Cr3F8 [Cmmm]
functional: r2SCAN+U
density: 2.84 g cm⁻³
decomposition energy ΔE_d (compound minus competing phases): 51 meV per atom